Simulation summary

Task: estimate the DFT-r2SCAN result for CdGaLiSe4Zn [I-4] ((110) in-plane biaxial strain of +2.25%).
Answer: hole mass (harmonic mean over directions) 0.389 m_e, energy relative to the unstrained cell 6.495 meV/atom and mean in-plane stress, positive in tension 1.849 GPa

Task: estimate the DFT-r2SCAN result for MoZn12 [Im-3].
Answer: density 7.427 g/cm³, mean distance to the nearest neighbour 2.674 Å, lattice constant a 7.329 Å and mean distance from the Mo site to its 12 nearest neighbours 2.674 Å

Task: estimate the DFT-r2SCAN result for Cu2O10P2U [C2/m] ((010) in-plane biaxial strain of +2%).
Answer: volume 13.4 Å³ per atom

Q: What does DFT-r2SCAN give for FeMoP2Sr [I-4m2]?
A: The density of states within about 0.2 eV of the Fermi level is 0.384 states/eV per atom, the spin polarisation near the Fermi level is -19.48 %, the shear modulus (Hill average) is 37.35 GPa, the Young's modulus (Hill average) is 98.11 GPa, the elastic constant C11 is 148.0 GPa and the elastic constant C12 is 84.29 GPa.